First-principles data

ZrSiGeO₆ (space group P2) by DFT-PBE (remark: doubtful: the cell and its end members may not have kept one structure) -> energy relative to the composition-weighted average of ZrSi₂O₆ and ZrGe₂O₆ in their C222 forms 4.624 meV per atom